Computed values

Formula & Space group & System & Theory & Remark & Result & expt. \\
\hline
diamond-cubic Ge & Fd-3m & - & PBE & - & Voigt–Reuss–Hill shear modulus 43.18 GPa; VRH Young's modulus 104.2 GPa; elastic tensor component C11 102.3 GPa; elastic tensor component C12 37.44 GPa; elastic tensor component C44 52.28 GPa; ν_VRH 0.206 & shear modulus = 54.5 GPa (isotropic aggregate from single-crystal data), Young's modulus = 132 GPa, C11 = 126 GPa (cubic, single crystal), C12 = 47.9 GPa (single crystal, 293 K, ultrasonic), C44 = 67 GPa (diamond, single crystal), Poisson's ratio = 0.278 (close to -s12/s11, cube-axis value) \\
tetragonal Sr2GaNbO6 & P4/mmm, No. 123 & - & LDA & doubtful: it includes the strain energy of another functional's geometry & ΔEf -3.24 eV/atom & - \\
TiPtSTe3 & - & sheet, -1.5% biaxial strain in its plane & PBEsol & - & calculated bandgap energy 0.00 eV & - \\
orthorhombic CoMnAs2 & Pmn21, No. 31 & at p = 8 GPa & PBE & - & atomic volume 13.1 A^3/atom & - \\